Compound; Symmetry; Case; Functional; Remark; Result
NaSr4B3N6; Im-3m; neutral B-on-N antisite, 28-atom cell, from the pure elements; PET-OMat-S (machine-learned potential); -; ΔEf 5.4 eV
SnGe; R3m; Sb substituting for Sn (site 1 of 4), 1 in 16; LDA; -; density of electronic states g(E) within roughly 0.4 eV on either side of the Fermi level 0.160 states/eV per atom
ordered Na0.5Li0.5BaH3; P4/mmm; magnesium-on-sodium substitution (Mg_Na), 1 of 4 replaced; r²SCAN; doubtful; "total magnetization of the cell 0.260 μ_B; largest local magnetic moment (spin contribution) 0.011 μ_B"
Mo3VS6Se2; P-6m2; -; r²SCAN; -; largest local magnetic moment (spin contribution) 1.034 μ_B
2H-vanadium diselenide; P6_3/mmc; -; r²SCAN; -; largest local magnetic moment (spin contribution) 1.102 μ_B
Pb4O2SBr2; C2/m; 2D sheet, 2 layers thick; r2SCAN+rVV10; -; cleavage energy Ecl 0.5 J m-2
scandium tungsten bismuth oxide Sc2WBiO8; Cmmm; (010) face, 6.9 Å thin film; HSE06; doubtful; WF 6.3 eV
Mg4IrRhSn2 intermetallic; P-6m2; neutral rhodium antisite on the magnesium site (Rh_Mg) (next to 1 Ir, 4 Mg, 3 Rh and 3 Sn), 32-atom host supercell; HSE06; -; density of electronic states g(E) within roughly 0.4 eV on either side of the Fermi level 0.349 states/eV per atom